Calculated properties

At the HSE06 hybrid DFT level, CsAgCdS2 in I-4m2 shows a formation energy of -0.76 eV/atom.

At the DFT-LDA level, orthorhombic MoHfO5 in Amm2, #38 (under an applied pressure of 2 GPa) shows a density of states within about 0.2 eV of the Fermi level of 0.269 states/eV per atom.

According to HSE06 hybrid DFT, HfRhPtZn in I-4m2 has a calculated band gap of 0.00 eV.

According to CHGNet 0.3.0 (machine-learned potential), orthorhombic Al3Rh5 in Cmmm, #65 ((010) in-plane biaxial strain of +1%) has an energy relative to the unstrained cell of 1.676 meV/atom and a mean in-plane stress, positive in tension of 1.976 GPa.